PdIn (P6/mmm); RPA@r2SCAN; energy per atom referenced to the CsCl-type structure 65.41 meV/atom
NbCdI4 (C2/m); vdW-DF-C09 (remark: doubtful: the cells may be in different spin or electronic states, so their differences needn't come from the stated change); cell volume per atom 33 Å3/atom
TiMnCo$_{4}$ (F$\bar{4}$3m, no. 216); TPSS (remark: doubtful); density of states within about 0.2 eV of the Fermi energy 0.907 states/eV per atom; spin polarisation near the Fermi level -56.79 %; largest local magnetic moment (spin contribution) 3.503 μB
monoclinic WMnBa2O6 (#12), in the unit cell of Sr2MnWO6; DFT-HSE06 (remark: doubtful); theoretical band gap 2.0 eV
Sr$_{2}$LuNbO$_{6}$ (C2/m, no. 12); DFT-PBEsol; minimum optical phonon frequency ω$_{min}$ at the Γ point (imaginary modes negative) 70.88 cm-1; relative permittivity ε$_{r}$ (electronic contribution, averaged over directions) 4.777; zero-frequency electronic refractive index (directional average) 2.186
double perovskite BYNO, (001) plane strained biaxially by +2.4%; DFT-r2SCAN; minimum optical phonon frequency ω$_{min}$ at the Γ point (imaginary modes negative) -80.20 cm-1
Ti3Ni3PtBi4 (Cm); DFT-HSE06; theoretical band gap 0.5 eV
Nb$_{2}$Re$_{2}$S$_{7}$Te (Pm, no. 6), uniaxial [010] strain of +1%; r2SCAN+D3(BJ) (remark: doubtful: two programs disagree under rVV10); average electron effective mass 1.84 m₀
CaYCo$_{2}$Si (Imm2, no. 44); DFT-PBEsol (remark: without LO-TO splitting); ω$_{max}$(Γ) 402 cm-1
S$_{2}$As$_{2}$O$_{9}$ (P2$_{1}$/c, no. 14), external pressure of 1.5 GPa; MACE-MPA-0+D3(BJ) (machine-learned potential) (remark: without LO-TO splitting); ω$_{max}$(Γ) 1223 cm-1
Re$_{5}$Si (Cmmm, no. 65); optB88-vdW; theoretical band gap 0.0 eV
PtCo$_{2}$Pd (P3m1, no. 156); DFT (LDA); cell volume per atom 13 Å3/atom